Simulation summary

With PBEsol on HSE06 geometries, we obtain for a Sr atom occupying a Zr lattice site next to a F atom occupying an O lattice site in monoclinic ZrO2 (charge 0, spin 1/2, on the O site with 3 Zr at a mean 2.09 Å, about C1 symmetry, nucleus: Zr with 7 O at 2.04 to 2.31 Å, 3.94 Å from the atom with the most spin) (remark: this charge is never the stable one; the isotropic part lacks core polarization) a ⁹¹Zr anisotropic hyperfine coupling constant b (A∥ = a + 2b) of -4.52 MHz.